{"formula": "Al₆C₃TeS₂", "sg": "#5", "xc": "vdW-DF2", "remark": "doubtful: it includes the strain energy of another functional's geometry", "enthalpy of mixing ΔH_mix from the P4̄m2 end members Al₂CS and Al₂CTe [meV/atom]": 34.74}